LDA predicts that Zn2CaN2 (P-3m1) has a mean electron mass of 0.16 m_e.
LDA predicts that YRbTe2 (R-3m) has a mean electron mass of 0.43 m_e.
PBE+D3 predicts that CaF2 (Fm-3m) (+1% biaxial strain in the (111) plane) has a mean electron mass of 0.55 m_e.
GLLB-SC gives rocksalt lithium chloride a mean electron mass of 0.49 m_e.
PBE predicts that half-Heusler HfPtGe (F-43m) has a mean electron mass of 1.00 m_e.
PBE gives B3 beryllium selenide (-2.25% (001) biaxial strain, out-of-plane dimension fixed) a mean electron mass of 0.34 m_e.
revTPSS gives Si2As2O (Cmc2_1) a mean electron mass of 0.37 m_e.
PBEsol predicts that MgSiO3 (R-3c) has a mean electron mass of 0.36 m_e.
PBEsol predicts that α-lithium metaaluminate (+1.6% (11-20) biaxial strain) has a mean electron mass of 0.50 m_e.
LDA gives zincblende cadmium(II) telluride (P = 1 GPa) a mean electron mass of 0.05 m_e. In experiments on CdTe (zincblende, F-43m) at ambient pressure, the electron mass is 0.1 m_e.
PBEsol predicts that digallium trisulfide (R-3c) has a mean electron mass of 0.08 m_e.
PBEsol predicts that ZnHgBeTe3 (P3m1) has a mean electron mass of 0.06 m_e.
r2SCAN gives calcite-type ScBO3 (R-3c) (at 4.5 GPa) a mean electron mass of 1.42 m_e.
PBEsol gives zirconium orthogermanate (I4_1/a) a mean electron mass of 0.86 m_e.
r2SCAN predicts that c-boron monoarsenide (P = 3 GPa) has a mean electron mass of 0.28 m_e.
PBEsol predicts that AlGa2P2Sb (Cm) has a mean electron mass of 0.23 m_e.